Simulation summary

r²SCAN+U+rVV10 run on WOF6(31-1) [Cm, no. 8] finished: surface energy = 0.11 J/m²
r²SCAN+U run on NiPtO2 [R-3m] finished: net magnetic moment = 0.25 μB per atom
phonons at Γ and the response to a field (r²SCAN+rVV10) run on PbSb2Te4 [R-3m, no. 166], temperature: 600, bands: hse06, carriers: holes, doping: 19 finished: static permittivity, as AMSET was given it = 156.1, polar phonon's effective energy = 17 meV
r²SCAN+rVV10 run on Tl2PdAs2Se5 [C2/c] finished: formation energy = -0.28 eV per atom
r²SCAN, static, by perturbation theory run on CsLiBe2I3BrCl2 [P1, no. 1] finished: static d for like polarisations in the best direction = 2.21 pm/V, powder's static d = 1.40 pm/V
HSE06 run on PbPt3O7 [R-3, no. 148] finished: calculated band gap = 2.99 eV
r²SCAN, from the optical spectrum run on CdIn [I41md] finished: plasma energy of the free electrons = 7.45 eV
perturbation theory (r²SCAN+U) run on Pb2WO5 [C2/m, no. 12], temperature: 900, bands: hse06, carriers: electrons, doping: 19 finished: electronic permittivity, as AMSET was given it = 4.2
r²SCAN+rVV10 run on Rb2Li2Mg3H3F7 [I4mm, no. 107] finished: formation energy = -2.57 eV per atom
Boltzmann equation in r²SCAN run on orthorhombic Ca2Sn, temperature: 600 finished: mean lattice thermal conductivity at 600 K by the Boltzmann equation in r2SCAN = 0.78 W/(m K), lattice thermal conductivity in its worst direction at 600 K by the Boltzmann equation in r2SCAN = 0.70 W/(m K), ratio of the best direction's lattice thermal conductivity to the worst's at 600 K by the Boltzmann equation in r2SCAN = 1.24, mean width of the phonons, as a share of their frequency, at 600 K by the Boltzmann equation in r2SCAN = 4.90 %, share of the lattice thermal conductivity that is tunnelling between modes at 600 K by the Boltzmann equation in r2SCAN = 21.00 %
PBEsol run on Ba3Al4O9 [P-31c] finished: calculated band gap = 3.33 eV
r2SCAN run on LiAlSi5 [Cmc2_1, no. 36] finished: calculated least direct gap = 0.28 eV
HSE06 run on SrLaNb2O3N3 [Pmc2_1, no. 26] finished: formation energy = -2.18 eV per atom
r2SCAN run on TlPb2InSe4 [C2/m, no. 12] finished: formation energy = -0.64 eV per atom
r2SCAN run on PbBO3 [R-3c] (remark: the magnetic order is undecided) finished: net magnetic moment = 0.04 μB per atom
Boltzmann equation in r²SCAN run on GaCr(BO3)2 [R-3, no. 148], temperature: 300, grain: 20 (remark: without scattering by spins) finished: mean lattice thermal conductivity at 300 K by the Boltzmann equation in r2SCAN = 23.27 W/(m K), lattice thermal conductivity in its worst direction at 300 K by the Boltzmann equation in r2SCAN = 21.41 W/(m K), ratio of the best direction's lattice thermal conductivity to the worst's at 300 K by the Boltzmann equation in r2SCAN = 1.13, mean lattice thermal conductivity in r2SCAN at 300 K in grains of 20 nm = 7.2 W/(m K)
r2SCAN run on CsBaBi [P4/nmm, no. 129] finished: bulk modulus = 12 GPa
r2SCAN run on Sc3RhO6 [R-3] finished: shear modulus = 73 GPa, Young's modulus = 193 GPa
r²SCAN+rVV10 run on Cs3InSb2 [P-1, no. 2] finished: formation energy = -0.61 eV per atom
r²SCAN+rVV10 run on In3S4 [Fd-3m, no. 227] finished: bulk modulus = 65 GPa
r2SCAN run on Ge9Si [Cmcm] finished: volume = 22.9 Å³ per atom
strained cells' stresses (r²SCAN) run on hexagonal CdTe, temperature: 900, bands: hse06, carriers: electrons, doping: 19 finished: longitudinal modulus, as AMSET was given it = 58 GPa
r2SCAN run on LaPo [Fm-3m, no. 225] finished: shear modulus = 19 GPa, Young's modulus = 50 GPa
r²SCAN+rVV10 run on K3TaSeS3 [R3m] finished: shear modulus = 9 GPa, Young's modulus = 24 GPa